Simulation summary

Compound	Space group	Method	Result
K2Mn3(SO4)3(OH)2·2H2O	#36	r2SCAN+U	me*[001] 0.51 m_e; me* along b 0.53 m_e; electron effective mass along a 0.60 m_e
BeLa3SbS7	#173	DFT-r2SCAN	abs(CQ) for Be 0.162 MHz; position of the highest-frequency peak in the beryllium NQR spectrum 0.081 MHz; electric field gradient Vzz at Sb -11.2 ×10²¹ V/m²; Sb quadrupolar asymmetry parameter ηQ 0.00; abs(CQ) for Sb 147 MHz; position of the highest-frequency peak in the antimony NQR spectrum 44.0 MHz